crystal & space group & method & Sr$_2$AuAsO$_6$–Ca$_2$AuAsO$_6$ mixing energy (C2/m endmembers as reference) [meV atom⁻¹] \\
\hline
SrCaAuAsO6 & Cm & r2SCAN & 9.312 \\